Calculated properties

When rock salt AlN with Zn on 33.3% of the cation sites and V on 16.7% of the cation sites (stress-free, one quasi-random Al24Zn16V8N48 cell) is calculated with r2SCAN+rVV10, the mean Bader charge of Al is 2.53 e, the mean Bader charge of V is 2.00 e, the mean Bader charge of Zn is 1.21 e and the mean Bader charge of N is -2.00 e.
We ran r2SCAN+rVV10 on wurtzite AlN with Lu on 33.3% of the cation sites ((0001) film at +2% biaxial strain, one quasi-random Al32Lu16N48 cell) and found that its mean Bader charge of Al is 2.48 e, its mean Bader charge of Lu is 1.93 e and its mean Bader charge of N is -2.30 e.
We ran r2SCAN+rVV10 on layered hexagonal AlN alloyed with La (8.33% of the cation sublattice), flat layers imposed (film constrained in plane to the (0001) net of the wurtzite phase, equibiaxial strain +1%, alloy modeled by one Al<sub>44</sub>La<sub>4</sub>N<sub>48</sub> SQS) and found that its mean Bader charge of Al is 2.51 e, its mean Bader charge of La is 1.77 e and its mean Bader charge of N is -2.45 e.
When Pca21-phase ZrO<sub>2</sub> doped with 3.12% Al and 3.12% Y (cation-site basis) and containing 1.56% compensating O vacancies (O-site basis) (no applied stress, one SQS realization with cell contents Zr<sub>30</sub>AlYO<sub>63</sub>) is calculated with r2SCAN+rVV10, the mean Bader charge of Al is 2.58 e, the mean Bader charge of Zr is 2.69 e, the mean Bader charge of Y is 2.25 e and the mean Bader charge of O is -1.36 e.
When layered hexagonal Al<sub>0.67</sub>Sc<sub>0.33</sub>N alloyed with Ga (16.7% of the cation sublattice), flat layers imposed (film constrained in plane to the (0001) net of the wurtzite phase, equibiaxial strain -1%, alloy modeled by one Al<sub>24</sub>Sc<sub>16</sub>Ga<sub>8</sub>N<sub>48</sub> SQS) is calculated with r2SCAN+rVV10, the mean Bader charge of Al is 2.51 e, the mean Bader charge of Sc is 1.85 e, the mean Bader charge of Ga is 1.69 e and the mean Bader charge of N is -2.15 e.
When layered hexagonal AlN alloyed with Y (16.7% of the cation sublattice), flat layers imposed (no applied stress, one SQS realization with cell contents Al<sub>40</sub>Y<sub>8</sub>N<sub>48</sub>) is calculated with r2SCAN+rVV10, the mean Bader charge of Al is 2.51 e, the mean Bader charge of Y is 1.96 e and the mean Bader charge of N is -2.42 e.
We ran r2SCAN+rVV10 on vacancy-compensated Be-substituted B1-Al<sub>0.67</sub>Sc<sub>0.33</sub>N (dopant cation fraction 6.25%, 2.08% of N sites empty) (no applied stress, one SQS realization with cell contents Al<sub>29</sub>Sc<sub>16</sub>Be<sub>3</sub>N<sub>47</sub>) and found that its mean Bader charge of Al is 2.52 e, its mean Bader charge of Sc is 1.89 e, its mean Bader charge of Be is 1.73 e and its mean Bader charge of N is -2.31 e.
When the P21/c monoclinic phase of HfO<sub>2</sub> with Al dopants at 6.25% of cation sites and charge-neutralizing O vacancies at 1.56% of sites (epitaxially strained to the (001) plane of the polar phase at 0% biaxial strain, in its own lowest-energy orientation, single Hf<sub>30</sub>Al<sub>2</sub>O<sub>63</sub> SQS) is calculated with r2SCAN+rVV10, the mean Bader charge of Al is 2.59 e, the mean Bader charge of Hf is 2.72 e and the mean Bader charge of O is -1.38 e.
We ran r2SCAN+rVV10 on (Sr, Hf)-codoped w-AlN with Sr on 25% and Hf on 25% of cation sites (no applied stress, one SQS realization with cell contents Al<sub>24</sub>Sr<sub>12</sub>Hf<sub>12</sub>N<sub>48</sub>) and found that its mean Bader charge of Al is 2.48 e, its mean Bader charge of Sr is 1.43 e, its mean Bader charge of Hf is 2.27 e and its mean Bader charge of N is -2.16 e.
When lithium and titanium co-doped zinc blende AlN, 4.17 at.% Li and 8.33 at.% Ti on the cation sublattice (no applied stress, one SQS realization with cell contents Al<sub>42</sub>Ti<sub>4</sub>Li<sub>2</sub>N<sub>48</sub>) is calculated with r2SCAN+rVV10, the mean Bader charge of Al is 2.49 e, the mean Bader charge of Li is 0.87 e, the mean Bader charge of Ti is 2.03 e and the mean Bader charge of N is -2.38 e.
We ran r2SCAN+rVV10 on Hf<sub>0.5</sub>Zr<sub>0.5</sub>O<sub>2</sub>:Al (Pca2₁, 6.25% cation-site substitution, 1.56% of O sites vacant for charge balance) (epitaxially strained to the (001) plane of the polar phase at -3% biaxial strain, in its own lowest-energy orientation, single Hf<sub>15</sub>Zr<sub>15</sub>Al<sub>2</sub>O<sub>63</sub> SQS) and found that its mean Bader charge of Al is 2.59 e, its mean Bader charge of Hf is 2.72 e, its mean Bader charge of Zr is 2.68 e and its mean Bader charge of O is -1.37 e.
We ran r2SCAN+rVV10 on layered hexagonal (held flat) AlN with B on 8.33% of the cation sites, with the dopants confined to every second basal plane (stress-free, Al44B4N48 cell) and found that its mean Bader charge of Al is 2.52 e, its mean Bader charge of B is 2.25 e and its mean Bader charge of N is -2.50 e.
When Al<sub>0.83</sub>Sc<sub>0.17</sub>N in the NaCl (B1) structure containing 8.33% gadolinium on the metal sites (no applied stress, one SQS realization with cell contents Al<sub>36</sub>Sc<sub>8</sub>Gd<sub>4</sub>N<sub>48</sub>) is calculated with r2SCAN+rVV10, the mean Bader charge of Al is 2.52 e, the mean Bader charge of Sc is 1.89 e, the mean Bader charge of Gd is 1.87 e and the mean Bader charge of N is -2.36 e.
We ran r2SCAN+rVV10 on Al<sub>0.75</sub>Sc<sub>0.25</sub>N in the zinc blende structure with magnesium occupying 2.08% of the cation sites and oxygen 2.08% of the anion sites (no applied stress, one SQS realization with cell contents Al<sub>35</sub>Sc<sub>12</sub>MgN<sub>47</sub>O) and found that its mean Bader charge of Al is 2.48 e, its mean Bader charge of Sc is 1.87 e, its mean Bader charge of Mg is 1.69 e, its mean Bader charge of N is -2.33 e and its mean Bader charge of O is -1.59 e.
When P42/nmc-phase HfO<sub>2</sub> whose cation sites are 12.5% Al and whose O sites are 3.12% vacant, the vacancies compensating the dopant (epitaxially strained to the (001) plane of the polar phase at -2% biaxial strain, in its own lowest-energy orientation, single Hf<sub>28</sub>Al<sub>4</sub>O<sub>62</sub> SQS) is calculated with r2SCAN+rVV10 (remark: the tetragonal cell is distorted, and is tetragonal only on average), the mean Bader charge of Al is 2.58 e, the mean Bader charge of Hf is 2.73 e and the mean Bader charge of O is -1.40 e.
We ran r2SCAN+rVV10 on lithium and vanadium co-doped AlN, rocksalt phase, at 4.17% and 4.17% of the cation sites, respectively (no applied stress, one SQS realization with cell contents Al<sub>44</sub>Li<sub>2</sub>V<sub>2</sub>N<sub>48</sub>) and found that its mean Bader charge of Al is 2.54 e, its mean Bader charge of V is 2.06 e, its mean Bader charge of Li is 0.88 e and its mean Bader charge of N is -2.45 e.
We ran r2SCAN+rVV10 on aluminum and scandium co-doped monoclinic HfO<sub>2</sub> (P21/c) on 3.12% and 3.12% of cation sites respectively, with 1.56% of O sites vacant for charge compensation (no applied stress, one SQS realization with cell contents Hf<sub>30</sub>AlScO<sub>63</sub>) and found that its mean Bader charge of Al is 2.59 e, its mean Bader charge of Hf is 2.72 e, its mean Bader charge of Sc is 2.12 e and its mean Bader charge of O is -1.37 e.
We ran r2SCAN+rVV10 on rocksalt Al<sub>0.83</sub>Sc<sub>0.17</sub>N with O on 12.5% of the anion sites and compensating vacancies on 4.17% of the cation sites (no applied stress, one SQS realization with cell contents Al<sub>38</sub>Sc<sub>8</sub>N<sub>42</sub>O<sub>6</sub>) and found that its mean Bader charge of Al is 2.54 e, its mean Bader charge of Sc is 1.91 e, its mean Bader charge of N is -2.42 e and its mean Bader charge of O is -1.71 e.
We ran r2SCAN+rVV10 on magnesium and hafnium co-doped zinc blende Al<sub>0.67</sub>Sc<sub>0.33</sub>N, 8.33 at.% Mg and 8.33 at.% Hf on the cation sublattice (no applied stress, one SQS realization with cell contents Al<sub>24</sub>Sc<sub>16</sub>Hf<sub>4</sub>Mg<sub>4</sub>N<sub>48</sub>) and found that its mean Bader charge of Al is 2.48 e, its mean Bader charge of Sc is 1.86 e, its mean Bader charge of Mg is 1.69 e, its mean Bader charge of Hf is 2.27 e and its mean Bader charge of N is -2.19 e.
We ran r2SCAN+rVV10 on wurtzite-structure AlN with 8.33% of its cation sites occupied by La (no applied stress, one SQS realization with cell contents Al<sub>44</sub>La<sub>4</sub>N<sub>48</sub>) and found that its mean Bader charge of Al is 2.49 e, its mean Bader charge of La is 1.81 e and its mean Bader charge of N is -2.43 e.
We ran r2SCAN+rVV10 on wurtzite AlN with Zn on 8.33% of the cation sites and Zr on 8.33% of the cation sites ((0001) film at -3% biaxial strain, one quasi-random Al40Zn4Zr4N48 cell) and found that its mean Bader charge of Al is 2.50 e, its mean Bader charge of Zn is 1.09 e, its mean Bader charge of Zr is 2.27 e and its mean Bader charge of N is -2.36 e.
When layered hexagonal (held flat) AlN with B on 4.17% of the cation sites (stress-free, one quasi-random Al46B2N48 cell) is calculated with r2SCAN+rVV10, the mean Bader charge of Al is 2.53 e, the mean Bader charge of B is 2.23 e and the mean Bader charge of N is -2.52 e.
When wurtzite Al0.75Sc0.25N with Y on 8.33% of the cation sites ((0001) film at +3% biaxial strain, one quasi-random Al32Sc12Y4N48 cell) is calculated with r2SCAN+rVV10, the mean Bader charge of Al is 2.49 e, the mean Bader charge of Y is 1.98 e, the mean Bader charge of Sc is 1.90 e and the mean Bader charge of N is -2.30 e.
We ran r2SCAN+rVV10 on zinc blende AlN with Sr on 16.7% of the cation sites and Sn on 16.7% of the cation sites (stress-free, one quasi-random Al32Sr8Sn8N48 cell) and found that its mean Bader charge of Al is 2.48 e, its mean Bader charge of Sn is 1.94 e, its mean Bader charge of Sr is 1.42 e and its mean Bader charge of N is -2.21 e.
We ran r2SCAN+rVV10 on ZrO<sub>2</sub>:Al (Pca2₁, 6.25% cation-site substitution, 1.56% of O sites vacant for charge balance) ((001) layer biaxially strained by -1%, one Zr<sub>30</sub>Al<sub>2</sub>O<sub>63</sub> quasirandom cell, no configurational averaging) and found that its mean Bader charge of Al is 2.59 e, its mean Bader charge of Zr is 2.69 e and its mean Bader charge of O is -1.36 e.
We ran r2SCAN+rVV10 on aluminum and scandium co-doped monoclinic ZrO<sub>2</sub> (P21/c) on 6.25% and 6.25% of cation sites respectively, with 3.12% of O sites vacant for charge compensation (no applied stress, one SQS realization with cell contents Zr<sub>28</sub>Al<sub>2</sub>Sc<sub>2</sub>O<sub>62</sub>) and found that its mean Bader charge of Al is 2.59 e, its mean Bader charge of Zr is 2.67 e, its mean Bader charge of Sc is 2.13 e and its mean Bader charge of O is -1.36 e.
When layered hexagonal (held flat) AlN with La on 16.7% of the cation sites, with the dopants filling adjacent basal planes in turn (stress-free, Al40La8N48 cell) is calculated with r2SCAN+rVV10, the mean Bader charge of Al is 2.48 e, the mean Bader charge of La is 1.76 e and the mean Bader charge of N is -2.36 e.
We ran r2SCAN+rVV10 on tetragonal ZrO<sub>2</sub> (P42/nmc) whose cation sites are 3.12% Al and 3.12% Ga and whose O sites are 1.56% vacant for charge compensation (no applied stress, one SQS realization with cell contents Zr<sub>30</sub>AlGaO<sub>63</sub>) and found that its mean Bader charge of Al is 2.59 e, its mean Bader charge of Zr is 2.69 e, its mean Bader charge of Ga is 1.98 e and its mean Bader charge of O is -1.35 e.
When layered hexagonal AlN constrained to remain unbuckled with B/(total cations) = 25% and the dopants filling entire cation rows along the c direction (supercell of Al<sub>36</sub>B<sub>12</sub>N<sub>48</sub>, σ<sub>ij</sub> = 0 for all components) is calculated with r2SCAN+rVV10, the mean Bader charge of Al is 2.52 e, the mean Bader charge of B is 2.22 e and the mean Bader charge of N is -2.44 e.
When (Ca, Ti)-codoped w-AlN with Ca on 16.7% and Ti on 16.7% of cation sites (no applied stress, one SQS realization with cell contents Al<sub>32</sub>Ca<sub>8</sub>Ti<sub>8</sub>N<sub>48</sub>) is calculated with r2SCAN+rVV10, the mean Bader charge of Al is 2.49 e, the mean Bader charge of Ca is 1.43 e, the mean Bader charge of Ti is 2.02 e and the mean Bader charge of N is -2.23 e.
When magnesium and silicon co-doped zinc blende AlN, 8.33 at.% Mg and 8.33 at.% Si on the cation sublattice (no applied stress, one SQS realization with cell contents Al<sub>40</sub>Mg<sub>4</sub>Si<sub>4</sub>N<sub>48</sub>) is calculated with r2SCAN+rVV10, the mean Bader charge of Al is 2.49 e, the mean Bader charge of Si is 3.13 e, the mean Bader charge of Mg is 1.69 e and the mean Bader charge of N is -2.48 e.
When layered hexagonal Al<sub>0.75</sub>Sc<sub>0.25</sub>N alloyed with B (12.5% of the cation sublattice), flat layers imposed (no applied stress, one SQS realization with cell contents Al<sub>30</sub>Sc<sub>12</sub>B<sub>6</sub>N<sub>48</sub>) is calculated with r2SCAN+rVV10, the mean Bader charge of Al is 2.51 e, the mean Bader charge of B is 2.23 e, the mean Bader charge of Sc is 1.89 e and the mean Bader charge of N is -2.32 e.